{"formula": "Ba2YBiO6", "sg": "Pn-3", "xc": "r²SCAN", "nearest neighbours (Bi–O) [Å]": 2.09, "nearest neighbours (Y–O) [Å]": 2.22, "nearest neighbours (Ba–O) [Å]": 2.86}